Simulation summary

[r²SCAN] amorphous InGaZnO4 cooled from the melt at 270 K/ps, O atom (bonded to 1 In and 3 Ga; 3.57 Å from the defect) at interstitial H (charge -1; as H on metal; nearest metals In at 1.7 Å, Zn at 3.0 Å, Ga at 3.2 Å, Zn at 3.4 Å and Zn at 3.5 Å) (remark: not checked against measurements; a learned potential made the glass; usually not the lowest form at this charge; without the cell's charged background, about 0.2 eV higher per unit of positive charge; with the core hole its sign may differ): initial-state O 1s binding-energy shift (relative to its element's mean in the defect-free film) = 0.99 eV, initial-state O 1s binding-energy shift (relative to the same atom without the defect) = 0.10 eV